DFT results

Calculations on the reaction Ru(PhEt)(chd)* → Ru(chd)* + PhEt* on Ru(10-15) precovered with 5.9 NH per nm² (1.69 nm² cell, PhEt: ethylbenzene, chd: 1,3-cyclohexadiene) with optB88-vdW//rev-vdW-DF2 (remark: the same calculation in rev-vdW-DF2 missed its lab check on clean surfaces' barriers; a bond is so stretched that an adsorbate may be little more than its pieces; the layer rearranges into a higher form than its reference, and a lower one may exist; an adsorbate's ring lies on the surface, and has nearly left its metal; it may split as it lands; the search may have missed a lower arrangement of the layer) yield an activation energy (Ea) relative to the adsorbed reactant state of 0.37 eV.
Calculations on the surface reaction N2O_ads → N2_ads + O_ads on Ir(111) with 7.8 × 10¹⁴ cm⁻² of preadsorbed CO (1.03 nm² of surface per periodic cell) with rev-vdW-DF2 (remark: this method missed its lab check on clean surfaces' barriers; the layer rearranges into a higher form than its reference, and a lower one may exist) yield an activation energy (Ea) relative to the adsorbed reactant state of 0.01 eV.
Calculations on the reaction Si2H6* → 2 SiH3* on Si-terminated NbSi2(10-12) precovered with 3.9 N(CH3)2 per nm² (1.53 nm² cell) with r2SCAN+rVV10//rev-vdW-DF2 (remark: the same calculation in rev-vdW-DF2 missed its lab check on clean surfaces' barriers; the layer rearranges into a higher form than its reference, and a lower one may exist; an adsorbed state may be short-lived; an earlier saddle may be higher; the top lies below the separated reactants or products) yield an activation energy (Ea) relative to the adsorbed reactant state of -0.02 eV.
With rev-vdW-DF2, we obtain for the reaction SiHCl3* → SiHCl2* + Cl* on Ni-terminated δ-Ni2Si(100) (axes b < a < c) precovered with 2.9 CH2CHCH2 per nm² (1.05 nm² cell) (remark: this method missed its lab check on clean surfaces' barriers; the layer rearranges into a higher form than its reference, and a lower one may exist; a pose with a barely broken bond is lower; an adsorbed state may be short-lived; the barrier may be too high, as the path starts above the reactants' lowest state) an activation energy (Ea) relative to the adsorbed reactant state of 0.42 eV.
Calculations on the reaction CHC(O)O* → CC(O)O* + H* on Rh(100) with r2SCAN+rVV10//rev-vdW-DF2 (remark: the same calculation in rev-vdW-DF2 missed its lab check) yield an activation energy (Ea) relative to the adsorbed reactant state of 0.76 eV.
Calculations on AlClI_ads → AlCl_ads + I_ads on aluminum-terminated Ni2Al3(10-11) with r2SCAN+rVV10//rev-vdW-DF2 (remark: the same calculation in rev-vdW-DF2 missed its lab check) yield an activation energy (Ea) relative to the adsorbed reactant state of 0.02 eV.
With RPBE//rev-vdW-DF2, we obtain for cyclo[C(O)CCHCH2CHCCH2CH2]_ad → CCHCH2CHCCH2CH2CO_ad on the (111) surface of Pt an activation energy (Ea) relative to the adsorbed reactant state of 1.00 eV.
Calculations on the reaction CHCHCHCCH* → CHCHCH* + CHC* on Al-terminated NiAl(100) with rev-vdW-DF2 (remark: this method missed its lab check) yield an activation energy (Ea) relative to the adsorbed reactant state of 1.44 eV.
With r2SCAN+rVV10//rev-vdW-DF2, we obtain for the elementary step SiI2N(C(CH3)(NCH3))(CH3)* → SiI2* + Me-amd* on Ni/Si-terminated NiSi(010), axis setting b < a < c (Me-amd: N,N'-dimethylacetamidinate) (remark: the same calculation in rev-vdW-DF2 missed its lab check) an activation energy (Ea) relative to the adsorbed reactant state of 1.23 eV.
With rev-vdW-DF2, we obtain for the reaction SiH3CH3* → SiH2CH3* + H* on Si-terminated MnP-type RhSi(011) (axes b < a < c) precovered with 12.6 Si per nm² (1.58 nm² cell) (remark: this method missed its lab check on clean surfaces' barriers; the search may have missed a lower arrangement of the layer) an activation energy (Ea) relative to the adsorbed reactant state of 0.59 eV, an Ea of the reverse step, with the products adsorbed apart as the reference of 1.34 eV and an apparent activation barrier, referenced to the gas-phase reactant of 0.24 eV.
With RPBE//rev-vdW-DF2, we obtain for the reaction Co(Me-amd)2* → Co(CH3NC(CH3)NCH2)(Me-amd)* + H* on Co/Si-terminated CoSi(100) precovered with 14.1 Si per nm² (1.56 nm² cell, Me-amd: N,N'-dimethylacetamidinate) (remark: the surface itself rearranges) an activation energy (Ea) relative to the adsorbed reactant state of 1.66 eV and an apparent activation barrier, referenced to the gas-phase reactant of -0.52 eV.
Calculations on the SiH2I2* → SiHI2* + H* step on Si-terminated TaSi2(10-12) at a CH3O precoverage of 7.9 nm⁻² (1.53 nm² of surface per periodic cell) with r2SCAN+rVV10//rev-vdW-DF2 (remark: the same calculation in rev-vdW-DF2 missed its lab check on clean surfaces' barriers; the surface itself rearranges; the layer rearranges into a lower form than its reference; an adsorbed state may be short-lived; it may split as it lands; the layer has a lower arrangement that the search missed; counts from the reactant's rearranged layer; the top may be too high, as its layer is in a higher form than the reactant's; the search may have missed a lower arrangement of the layer; may include a further rebuilding of the surface) yield an activation energy (Ea) relative to the adsorbed reactant state of 1.56 eV.
Calculations on hydrogen transfer from adsorbed CH2OH to the Si-terminated HfSi(210) surface (b < c < a setting) to form adsorbed CHOH with optB88-vdW//rev-vdW-DF2 (remark: the same calculation in rev-vdW-DF2 missed its lab check) yield an activation energy (Ea) relative to the adsorbed reactant state of 0.87 eV.
Calculations on the reaction Al(CH3CH(CH2)CH3)(Cp)* → Al(CH3CH(CH2)CH3)* + (Cp)* on Al/Cu-terminated η2-CuAl(001) (axes b < c < a) with RPBE//rev-vdW-DF2 yield an activation energy (Ea) relative to the adsorbed reactant state of 0.18 eV.
Calculations on the reaction AlH(CH3)2* → Al(CH3)2* + H* on Al-terminated θ-CuAl2(001) precovered with 2.2 hfac per nm² (1.83 nm² cell, hfac: hexafluoroacetylacetonate) with rev-vdW-DF2 (remark: this method missed its lab check on clean surfaces' barriers; the layer rearranges into a lower form than its reference; the layer has a lower arrangement that the search missed; counts from the reactant's rearranged layer; the search may have missed a lower arrangement of the layer) yield an activation energy (Ea) relative to the adsorbed reactant state of 0.56 eV and an Ea of the reverse step, with the products adsorbed apart as the reference of 0.35 eV.
With optB88-vdW//rev-vdW-DF2, we obtain for CH3CCH(ads) → CH3CC(ads) + H(ads) on CoSi2(110) with mixed Co/Si termination (remark: the same calculation in rev-vdW-DF2 missed its lab check) an activation energy (Ea) relative to the adsorbed reactant state of 1.83 eV and an apparent activation barrier, referenced to the gas-phase reactant of -0.61 eV.
With rev-vdW-DF2, we obtain for Al(C2H5)3* dissociation to Al(C2H5)2* and C2H5* on the Al-terminated Al3Ta(110) surface at a precoverage of 5.0 I nm⁻² (1.4 nm² of surface per periodic cell) (remark: this method missed its lab check on clean surfaces' barriers; an adsorbed state may be short-lived; the saddle has no imaginary mode on a rigid slab) an activation energy (Ea) relative to the adsorbed reactant state of 0.07 eV.
With optB88-vdW//rev-vdW-DF2, we obtain for the reaction Pt(CH3)3(Cp)* → Pt(CH3)3* + (Cp)* on Si-terminated PtSi(011) (axes b < a < c) precovered with 2.5 H per nm² (1.58 nm² cell) (remark: the same calculation in rev-vdW-DF2 missed its lab check on clean surfaces' barriers; the path may rise further; only an estimate, as no saddle converged) an activation energy (Ea) relative to the adsorbed reactant state of 0.31 eV.
Calculations on the elementary step MoF6* → MoF5* + F* on Al-covered Mo(321) with 5.4 preadsorbed Al atoms per nm² (1.11 nm² of surface per periodic cell) with optB88-vdW//rev-vdW-DF2 (remark: the same calculation in rev-vdW-DF2 missed its lab check on clean surfaces' barriers) yield an activation energy (Ea) relative to the adsorbed reactant state of 0.02 eV and an apparent activation barrier, referenced to the gas-phase reactant of -3.53 eV.
With RPBE//rev-vdW-DF2, we obtain for the reaction Mo((CH3)3CN)2(N(CH3)2)2* → Mo((CH3)3CN)2(N(CH3)2)* + N(CH3)2* on Si-terminated tetragonal MoSi2(112) precovered with 4.8 CH3 per nm² (1.65 nm² cell) (remark: the surface itself rearranges; the layer rearranges into a higher form than its reference, and a lower one may exist; the reactant is unbound in this method, so this means little) an activation energy (Ea) relative to the adsorbed reactant state of 5.23 eV.
With rev-vdW-DF2, we obtain for the reaction Hf(HCl)(NH2)CpCl* → Hf(NH2)CpCl* + HCl* on Hf/N-terminated HfN(100) (remark: this method missed its lab check; a reactant or product has no intact minimum) an activation energy (Ea) relative to the adsorbed reactant state of 0.09 eV.
With optB88-vdW//rev-vdW-DF2, we obtain for CH3CHO(ads) → CH3CO(ads) + H(ads) on RuAl(110) with mixed Al/Ru termination (remark: the same calculation in rev-vdW-DF2 missed its lab check) an activation energy (Ea) relative to the adsorbed reactant state of 0.01 eV and an apparent activation barrier, referenced to the gas-phase reactant of -1.46 eV.
With RPBE//rev-vdW-DF2, we obtain for the reaction Al(CH3)* → Al* + CH3* on Al/Ir-terminated IrAl(110) precovered with 9.8 Al per nm² (1.02 nm² of surface per periodic cell) (remark: an adsorbed state may be short-lived; the search may have missed a lower arrangement of the layer) an activation energy (Ea) relative to the adsorbed reactant state of 0.42 eV.
Calculations on the reaction Ti(N(CH3)2)4* → Ti(CH3NCH2)(N(CH3)2)3* + H* on Si-terminated C54-TiSi2(111) precovered with 5.5 I per nm² (1.82 nm² of surface per periodic cell) with optB88-vdW//rev-vdW-DF2 (remark: the same calculation in rev-vdW-DF2 missed its lab check on clean surfaces' barriers; the barrier may be too high, as the path starts above the reactants' lowest state) yield an activation energy (Ea) relative to the adsorbed reactant state of 0.76 eV.
Calculations on CH2N(ads) → CH2(ads) + N(ads) on Ti5Si3(0001) with mixed Si/Ti termination with r2SCAN+rVV10//rev-vdW-DF2 (remark: the same calculation in rev-vdW-DF2 missed its lab check; run without spin, with rev-vdW-DF2's change with spin added; the program warned about an electronic state) yield an activation energy (Ea) relative to the adsorbed reactant state of 1.07 eV.
With r2SCAN+rVV10//rev-vdW-DF2, we obtain for Si3H8(a) → SiH3SiH2SiH2(a) + H(a) on Si-terminated NiSi2(111) predosed to a coverage of 15.6 Ni atoms/nm² (1.15 nm² of surface per periodic cell) (remark: the same calculation in rev-vdW-DF2 missed its lab check on clean surfaces' barriers; an adsorbate has partly split; it may split as it lands) an activation energy (Ea) relative to the adsorbed reactant state of 0.27 eV.
With RPBE//rev-vdW-DF2, we obtain for Al(CH3)3* → Al(CH3)2* + CH3* on D0₂₃ ZrAl3(110) (Al-terminated) (remark: it probably has a faster way to split; further bonds break past the saddle) an activation energy (Ea) relative to the adsorbed reactant state of 0.01 eV and an apparent activation barrier, referenced to the gas-phase reactant of -0.35 eV.